trigonal IrP2RhSr in P3221 was studied in r2SCAN, where its density equals 7.99 g/cc, its signed distance to the hull of all other phases (positive above) equals -12 meV/atom and its E_coh per atom equals 5.31 eV/atom. Within r²SCAN+rVV10, orthorhombic AsCd2Sb in Pca21 is found to have an average volume per atom of 26 Å^3/atom. Within PBEsol, pyrochlore lutetium titanate is found to have a formation energy per atom of -3.4 eV/atom. Within r2SCAN, cubic H8Li6Pd in Fm-3m is found to have a density of 2.00 g/cc, a signed distance to the hull of all other phases (positive above) of 60 meV/atom, an E_coh per atom of 2.51 eV/atom and a N(EF) of 0.09 per eV per atom. tetragonal AgScTe2 in P-421m was studied in AMSET without the carriers' screening of phonons (r²SCAN's bands fitted to HSE06's, with spin-orbit coupling), where its n-type carrier mobility at 900 K computed with AMSET equals 7 cm2/V·s, its maximum n-type power factor at 900 K (AMSET) equals 25.8 μW/(cm K²), its n-type Seebeck coefficient S (10¹⁹ cm⁻³, 900 K, AMSET) equals -546 μV/K, its maximum figure of merit zT under electron doping at 900 K using an assumed lattice thermal conductivity equals 1.32, its AMSET-calculated n-type mobility at 900 K along the axis with the second-highest mobility equals 4 cm2/V·s and its intrinsic electron–polar-phonon scattering rate at 900 K equals 256.6 per ps. The (0001) surface of Li2CuAs in P63/mmc was studied in r2SCAN, where its workfunction equals 1.8 eV. CuPt-ordered AsIn2P was studied in r²SCAN+rVV10, where its shear modulus μ equals 31 GPa and its Young's modulus equals 80 GPa. Within r²SCAN+rVV10, trigonal GeInS in P-3m1 is found to have an average volume per atom of 25 Å^3/atom. Within r2SCAN, rocksaline MgN2W is found to have a density of 10.15 g/cc, a signed distance to the hull of all other phases (positive above) of -201 meV/atom and an E_coh per atom of 5.90 eV/atom. Within r2SCAN, a (201)-oriented surface of cubic Pb2ScSbO6 (lead scandium antimonate) in Pa-3 is found to have a surface formation energy of 1.1 J/m2. LaB3O6 in P21 was studied in r²SCAN with the gap of HSE06, with independent particles, where its largest principal static electronic refractive index n(0) equals 1.81 and its single-oscillator energy E0 equals 13.9 eV. Within r2SCAN, orthorhombic Be2O7Si2Sr in Pmn21 is found to have a net magnetization of 0.0 μB/atom.